| compound | symmetry | theory | volume [A^3/atom] |
|---|---|---|---|
| tetragonal LiNiO$_2$ | I4$_1$/amd, No. 141 | GGA-PBE | 8.6 |